Formula & Case & Theory & Remark & ⁶⁷Zn quadrupolar coupling constant C_Q [MHz] & η$_Q$ \\
\hline
amorphous oxide of In and Zn in the atomic ratio 1:2 & Zn atom (bonded to 4 O; 3.07 Å from the defect) at interstitial H (charge +1; as a hydroxyl; nearest metals Zn at 2.5 Å, Zn at 2.5 Å, In at 2.7 Å, In at 2.9 Å and Zn at 3.1 Å) & r²SCAN & such values missed their lab check; a learned potential made the glass; includes a lasting rearrangement of the glass & -10.8 & 0.69 \\